Simulation summary

* As2Se3 in C2/m, no. 12, Pb-on-As substitution, 4i Wyckoff site, 3 Se neighbours, mean distance 2.47 Å: HSE06 r_min(Pb–Se), charge state q = -1 2.83 Å, lead displacement from the lattice site in the -1 charge state 0.47 Å
* vapor-phase ligand metathesis of ScBr3 with SiH2I2 giving ScBr2I and SiH2BrI: PBE0-D3(BJ)//ωB97X-D3(BJ) (remark: not checked against measurements) enthalpic barrier at 298 K from infinitely separated reactants along the singlet reaction path 3.3 kJ mol⁻¹
* In2O3 with an amorphous structure, O atom (neighbours In at 2.08 Å (which has 5 O), In at 2.20 Å (6 O), In at 2.29 Å (5 O), In at 2.45 Å (6 O); 2.32 Å from the defect) at an O vacancy (charge +2; the missing O was bonded to 4 In; nearest metals In at 2.5 Å, In at 2.5 Å, In at 2.5 Å, In at 2.7 Å and In at 3.5 Å), smeared by 1 eV, energy axis anchored to the peak position measured for ZnO: r²SCAN with half a core hole (remark: such values missed their lab check; a learned potential made the glass) leading-edge position of the O K-edge XAS at σ_abs = 0.25 Mb 530.40 eV, center of mass of the O K-edge XAS spectrum between 528 and 548 eV 538.04 eV, location of the 1st of 3 maxima in the O K-edge absorption cross-section 533.3 eV, photon energy of O K-edge absorption peak 2 of 3 539.4 eV, O K-edge XAS peak energy E_peak (3rd of 3) 545.2 eV
* 2H-MoTe2 (P63/mmc) with Ta on 4.17% of the Mo sites (5.4×10²⁰ cm⁻³), bulk layered crystal, periodic array of neutral dopants, at the undoped r2SCAN+rVV10 lattice, no spin-orbit coupling: r²SCAN on r²SCAN+rVV10 geometries (remark: not checked against measurements) band velocity at the Fermi surface normalized to the undoped band's (corrected for the dopant array's band folding) 0.91, retained spectral weight (unfolded band, Fermi surface) 78 %, relative Ta weight in the band's Fermi-surface states 4.8 %, replaced-atom character of the undoped band at the Fermi surface 2.9 %